First-principles data

Calculations on CdTe with r2SCAN meta-GGA yield a GH of 14.16 GPa, a Hill Young's modulus EH of 38.06 GPa, an energy relative to wurtzite of -2.73 meV atom⁻¹, a Poisson's ratio (Voigt–Reuss–Hill average) of 0.344 and a polycrystalline longitudinal elastic wave velocity vl of 3.246 km/s. As measured, CdTe (F-43m) has a shear modulus of 14.2 GPa, a Young's modulus of 37 GPa (zincblende), a Poisson's ratio of 0.41 (zincblende) and a longitudinal speed of sound of 3.4 km/s (zincblende, 300 K).